compound; system; method; sphere-integrated magnetic moment on the Cu after 132.79 fs [μ_B]; sphere-integrated magnetic moment on the Cu after 178.99 fs [μ_B]
initially clean Cu(111) surface with H at a coverage of 9.1 × 10¹⁴ cm⁻²; recoil ejection of Cu from the surface, θ = 0° kick along the outward normal to Cu, 5.27 eV, anchored by 9 Cu-Cu and 2 Cu-H bonds, 0.93 Å below the highest atom, 0.66 nm² cell, 0 K, single trajectory; r2SCAN molecular dynamics; 0.24; 0.30